Computed values

A C atom (in C4H12NSi; bonded to 2 H, N and C; one of 2 alike) of the adsorbed product of the step O-H* + SiH2(NEt2)2 → O-SiH2(NEt2)* + HNEt2 on amorphous SiO2 bearing 4.1 OH groups per square nanometer (at a coverage of 0.69/nm²) was studied in r2SCAN+rVV10 (remark: one small patch, and a learned potential made the glass; the surface is metastable, as it has a lower form; the product may have lower forms), where its length of the C–H bond equals 1.09 Å, its length of the C–N bond equals 1.48 Å, its bond length d(C-C) equals 1.52 Å and its vertical distance above the highest heavy atom of the adsorbate-free surface equals -0.7 Å.